## Al$_6$InP$_7$ (Imm2, orthorhombic)
DFT-HSE06 results
atomic volume: 21.2 Å³ per atom